Simulation summary

DFT (r2SCAN) run on (100)-oriented NaCdPS₄ surface [#82], 12.8 Å thick layer finished: calculated E_g (direct) = 2.969 eV